Computed values

According to r2SCAN ΔSCF on r2SCAN+rVV10 geometries, a surface Hf atom (bonded to 4 O and 2 F, and to C of the adsorbate; 1.1 Å below the adsorbate-free surface's top heavy atom) beside intact adsorbed SiMe3(NHSiMe3) on fluorine-terminated m-HfO<sub>2</sub>(001) with a bridging F density of 7.6 nm⁻² (adsorbed at a surface density of 0.95 × 10¹⁴ per cm²) (remark: its lab check passed, but had no case like this; one of several forms of this termination; the surface is metastable, as it has a lower form; less sure, as electrons probably drifted into a level that the hole pulls down; less sure for a transition metal in a compound) has a Hf 4f7/2 core-level shift with respect to the substrate line of 0.13 eV and a core-hole screening contribution to the Hf 4f7/2 BE shift relative to the substrate signal of 0.18 eV.